triclinic Cu4(SO4)Te [P1] was studied in r2SCAN+rVV10, where its volume per atom equals 12.9 A^3/atom.

Within r2SCAN+rVV10, monoclinic MnVSe3F [Cm] is found to have a volume per atom of 19.4 A^3/atom.

tetragonal Ti3OsIr [P4mm] was studied in DFT (PBEsol), where its volume per atom equals 14.7 A^3/atom.

tetragonal TaMn [P4/nmm] was studied in DFT (r2SCAN), where its volume per atom equals 15.8 A^3/atom.